First-principles data

Ti3CuZn2 [P4/mmm] by N12 (remark: doubtful: it includes the strain energy of another functional's geometry) -> energy of formation -0.11 eV per atom
Pt2AgB [P21/m] by r2SCAN -> energy of formation -0.21 eV per atom
LaCN2F [Cmcm] by LDA (remark: doubtful: it includes the strain energy of another functional's geometry) -> energy of formation -1.92 eV per atom
CsHg2TlSe4 [I222] by PBEsol+D3(BJ) -> energy of formation -0.39 eV per atom
Cu12Al3Ge [Im-3m] by PBEsol -> energy of formation -0.15 eV per atom
Y5Ga4 [C2/m] by HSE06 -> energy of formation -0.69 eV per atom
Co5Cu2 [P3m1] by PBEsol -> energy of formation 0.06 eV per atom
Zn7HgSe2Te4S2 [P1] by SevenNet-l3i5+D3(BJ) (machine-learned potential) -> energy of formation -0.48 eV per atom
Ga4AlP4As [I-4m2] by PBEsol -> energy of formation -0.42 eV per atom
Pd2Au2AgCu2 [C2/m] by optB88-vdW (remark: doubtful: it includes the strain energy of another functional's geometry) -> energy of formation -0.08 eV per atom
Nb8Rh [I4/mmm] by r2SCAN -> energy of formation -0.16 eV per atom
Mg4Au3Cu [R-3m] by HSE06 (remark: doubtful: it includes the strain energy of another functional's geometry) -> energy of formation -0.48 eV per atom
Hf3TaSe8 [P2/m] by HSE06+D3(BJ) (remark: doubtful: it includes the strain energy of another functional's geometry) -> energy of formation -1.33 eV per atom
PbS2 [Pnnm] by MS2 (remark: doubtful: it includes the strain energy of another functional's geometry) -> energy of formation -0.27 eV per atom
MgHgZn2Se3S [Cm] by PBEsol+D3(BJ) (remark: doubtful: it includes the strain energy of another functional's geometry) -> energy of formation -0.65 eV per atom
MgLa2NbO6 [R-3] by r²SCAN+rVV10 (remark: doubtful: it includes the strain energy of another functional's geometry) -> energy of formation -3.37 eV per atom
GeSSe [Pmm2], freestanding sheet, 1-layer by PET-OMAD-S (machine-learned potential) (remark: doubtful: it includes the strain energy of another functional's geometry) -> energy of formation -0.22 eV per atom
Y3C [Immm] by PET-OMat-S (machine-learned potential) -> energy of formation -0.21 eV per atom
Al4Sb3P [Imma] by SevenNet-0 (machine-learned potential) -> energy of formation -0.20 eV per atom
Mg2Ge2SbAs2P [C2] by HSE06 -> energy of formation -0.29 eV per atom
monoclinic tungsten trioxide [P21/c] by LDA (remark: doubtful: it includes the strain energy of another functional's geometry) -> energy of formation -2.45 eV per atom [experimental value: formation enthalpy = -200.9 kcal/mol (298 K)]
SrAl2S2Se2 [Cccm] by PET-OMAD-S+D3(BJ) (machine-learned potential) -> energy of formation -1.40 eV per atom
Sc2TiSnN [P4/mmm] by PBEsol -> energy of formation -1.19 eV per atom
MoNiSi [Pnma] by r²SCAN+rVV10 (remark: doubtful: it includes the strain energy of another functional's geometry) -> energy of formation -0.49 eV per atom
La6CSb2 [Fm-3m] by PBEsol -> energy of formation -0.60 eV per atom
Sc8C4S2TeSe [Imm2] by HSE06 -> energy of formation -1.36 eV per atom
cubic dizirconium carbide [Fd-3m] by PBEsol -> energy of formation -0.71 eV per atom
TaNb2As [I-4] by PBEsol -> energy of formation -0.44 eV per atom
MnW3B8 [Pm] by r²SCAN-L (remark: doubtful: it includes the strain energy of another functional's geometry) -> energy of formation -0.27 eV per atom
La2Rh2Ga [Cmce] by r2SCAN -> energy of formation -0.84 eV per atom
Ba4Cu2O4IClBr2 [Amm2] by PBEsol (remark: doubtful: it relaxed to a cell whose proportions differ from the given one's by over 8%) -> energy of formation -2.02 eV per atom
HfZr3Cr2Mn6 [R3m] by LDA (remark: doubtful: it includes the strain energy of another functional's geometry) -> energy of formation -0.19 eV per atom